First-principles data

At the PBEsol on HSE06 geometries level, Nb at the Hf position complexed with Mg at the Hf position in m-HfO2 (charge 0, spin 1/2, about C1 symmetry, nucleus: Hf with 7 O at 2.03 to 2.23 Å, 2.17 Å from the atom with the most spin) (remark: this charge is never the stable one) shows an integrated spin magnetization in the atom's Voronoi volume of -0.011 electrons.